We ran ωB97M-V//PBE0-D3(BJ) on the gas-phase reaction Si2Cl6 → Si(SiCl3)Cl2 + Cl and found that its bond dissociation energy at 298 K (as an enthalpy) is 452.7 kJ/mol, its G(products) − G(reactants) at 298 K and 1 bar is 406 kJ/mol, its G(products) − G(reactants) at 500 K and 1 bar is 373 kJ/mol and its G(products) − G(reactants) at 700 K and 1 bar is 341 kJ/mol.
We ran HSE06 on r2SCAN geometries on a Zn atom (neighbours O at 1.95, 2.00, 2.06 and 2.23 Å; nearest metal Zn at 2.73 Å; 1.96 Å from the defect) at an O vacancy (charge +1; the missing O was bonded to 1 Ga and 2 Zn; nearest metals Zn at 1.6 Å, Zn at 2.0 Å, Ga at 2.8 Å, Ga at 3.2 Å and Ga at 3.4 Å) in amorphous Ga-Zn oxide (Ga:Zn = 1:1) (remark: a learned potential made the glass; this form is never the stable one in HSE06) and found that its s-projected atomic spin population (PAW sphere) is 0.029 electrons, its l = 1 projected spin population in the atom's PAW augmentation sphere is 0.033 electrons and its net spin of d character in the atom's projector augmented-wave sphere is 0.013 electrons.
We ran HSE06-D3(BJ)//r2SCAN+rVV10 on the reaction AlBr* + F* + HBr(g) → AlBr2* + HF(g) at the added Al atom (originally bonded to 5 F) on α-AlF3(01-12) with one added AlF3 unit (1.92 nm² cell) (remark: not checked against measurements; a state may be metastable) and found that its ΔE$_{rxn}$ for the ligand-uptake step is 0.34 eV.
We ran rev-vdW-DF2 on CCHC on Rh(111) with 4.0 preadsorbed I atoms per nm² (1.01 nm² surface supercell) and found that its net Bader charge of the adsorbate is -0.61 e, its adsorption-induced work function shift Δφ is -0.04 eV and its wavenumber of the stiffest harmonic adsorbate mode is 3034 cm^-1.
When the gas-phase reaction W(O)Et4 → W(O)Et3 + Et is calculated with a collision-limit estimate on ωB97M-V//PBE0-D3(BJ) (remark: not checked against measurements), the log10 of an upper bound on the high-pressure rate constant in s⁻¹ at 200 °C is 2.8, the log10 of an upper bound on the high-pressure rate constant in s⁻¹ at 300 °C is 6.0 and the log10 of an upper bound on the high-pressure rate constant in s⁻¹ at 400 °C is 8.3.
When Cu substituting for Si at the Σ5 (210)[001] symmetric tilt grain boundary in diamond-cubic Si (substituting for Si on the boundary plane, charge 0, one solute atom per 0.99 nm²) is calculated with r²SCAN (remark: not checked against measurements), the E$_{seg}$ vs. substitutional solute in bulk Si (E$_{seg}$ < 0: segregation favored) is -0.44 eV.
We ran r2SCAN+rVV10 on the etch step (*NH)2(*O)SiF + HF(g) → (*NH)2SiF2 + *OH (HF breaking the Si-O back bond; NH in place of two of the site's O neighbours) on α-cristobalite SiO2(101) with 4.9 single silanols per nm² (1.63 nm² cell) and found that its ZPE correction to E$_{a}$ (adsorbed state → TS) is -0.05 eV, its transition-state ZPVE relative to that of the separated reactants is 0.03 eV, its ZPE correction to the reactant adsorption energy is 0.08 eV and its ZPE correction to the reaction energy (separated reactants → product) is 0.08 eV.
When the Si–N bond-breaking reaction of Si(NHSiH$_{3}$)$_{3}$-NH$_{2}$ (a cluster representing silicon nitride) with F⁻ and NH$_{4}$⁺ in water (1 M pre-complexed etchant, +3 explicit H2O, associative route) is calculated with ωB97M-V/C-PCM//B3LYP-D4 (remark: this method missed its lab check; ωB97M-V's Si-N barriers are far below those from measured etch rates), the ΔG‡(25 °C, largest rise from reactants or any earlier minimum) is 53.6 kJ/mol and the lg(k/s⁻¹) per bond from Eyring theory at 25 °C and c(preassociated etchant) = 1 mol/L is 3.4.
When Ge-Si scission by HO$_{2}$⁻(aq) (no O-O scission in the anion, SiGe modeled as the cluster GeH$_{2}$(SiH$_{3}$)-SiH$_{3}$) (with 3 extra water molecules treated explicitly, 1 mol L⁻¹ etchant, direct pathway involving no adduct) is calculated with PBE0-D3(BJ)/SMD//B3LYP-D4 (remark: this method missed its lab check; rough, as its top isn't a saddle; ωB97M-V's barriers for Ge and SiGe are far above those from measured etch rates), the ΔG‡(25 °C, largest rise from reactants or any earlier minimum) is 125.4 kJ/mol and the decadic logarithm of the Eyring–Polanyi rate per bond in s⁻¹ at 25 °C with etchant at 1 mol dm⁻³ is -9.2.
We ran rev-vdW-DF2 on the reaction CCHCH2CCCH2CH2CO* → CCHCHCCCH2CH2CO* + H* on Ru(0001) and found that its d$_{TS}$(C-H), breaking bond is 1.54 angstrom, its absolute value of the transition-state imaginary frequency, frozen slab is 903 cm^-1, its Q$_{ads}$^TS (Bader, net) is -1.53 e and its ΔE$_{ZPE}$‡ for the forward reaction is -0.19 eV.
When a surface Ge atom (bonded to Si and 2 Ge, and to Si of the adsorbate; 0.3 Å below the adsorbate-free surface's top heavy atom) beside reacted SiMe3Cl (split into C3H9Si (on Ge) and Cl (on Si)) on bare Si0.5Ge0.5(100), with buckled dimers (p(2×2)) (coverage 0.82 per nm²) is calculated with HSE06 ΔSCF on r2SCAN+rVV10 geometries (remark: its lab check passed, but had no case like this; one random arrangement of the alloy; a 3p hole stands in for the 3d one; other products may be lower), the binding energy E$_{b}$ of the germanium 3d5/2 level with respect to the vacuum level of the surface without adsorbates (calibrated to one measured line) is 33.90 eV and the Ge 3d5/2 core-level shift with respect to the substrate line is -0.04 eV.
We ran transition-state theory on r2SCAN+rVV10 on the reaction O-H* + Ru(EtCp)(NC4H4) → O-Ru(EtCp)* + pyrrole (Ru(EtCp)(NC4H4) = (ethylcyclopentadienyl)(pyrrolyl)ruthenium) on a-Ta$_{2}$O$_{5}$ with an OH site density of 4.7 sites/nm² (lateral cell area 1.27 nm², under 10 Pa of gas) (remark: not checked against measurements; one patch of a glass that a learned potential made; the slab has a lower form) and found that its E$_{A}$ (Arrhenius) for volatile product desorption at 250 °C is 0.92 eV, its log10 of the pre-exponential factor for product desorption in s⁻¹ at 250 °C is 17.3 and its common logarithm of k$_{des}$ in s⁻¹ for the volatile product at 250 °C is 8.4.
When an isolated system of one neutral hydrogen atom and one neutral magnesium atom (b = 0 trajectory on the lowest electronic state found, as a function of relative translational energy) is calculated with scalar-relativistic Hartree-Fock (remark: not checked against measurements), the minimum interatomic separation R$_{min}$ in a collision at 1 eV is 1.226 angstrom, the minimum interatomic separation R$_{min}$ in a collision at 3 eV is 1.099 angstrom, the minimum interatomic separation R$_{min}$ in a collision at 10 eV is 0.872 angstrom, the minimum interatomic separation R$_{min}$ in a collision at 30 eV is 0.599 angstrom, the minimum interatomic separation R$_{min}$ in a collision at 100 eV is 0.3442 angstrom and the minimum interatomic separation R$_{min}$ in a collision at 300 eV is 0.2045 angstrom.
When the $\mathrm{Pd_{i}}$ defect in tetragonal ZrO$_{2}$ is calculated with r²SCAN, the Q$_{Bader}$(Pd), q = +4 is 1.36 e, the Q$_{Bader}$(Pd), q = +1 is 0.51 e and the Q$_{Bader}$(Pd), q = 0 is 0.14 e.
When the reaction CO* → C* + O* on Si-terminated hexagonal MoSi2(10-11) is calculated with optB88-vdW//rev-vdW-DF2 (remark: the same calculation in rev-vdW-DF2 missed its lab check), the transition-state energy relative to the adsorbed reactant is 1.06 eV and the TS energy vs. gas-phase reactant is -0.28 eV.
When the $\mathrm{H_{P}}$ defect in InP (relaxed off-site H configuration, +2 charge state) is calculated with r²SCAN, the length of each of the 2 shortest H–In contacts, counting neighbors of H and of its unrelaxed position is 2.09 angstrom, the longitudinal force constant between H and each of the 2 nearest In atoms neighboring it or its starting site is 0.3 eV/Å², the d(H–In) for the 3rd–4th closest In atoms among the neighbours of H and of its original site is 3.72 angstrom and the stretching constant k(H–In) for the 3rd–4th nearest In among atoms neighboring H or its starting site is -0.2 eV/Å².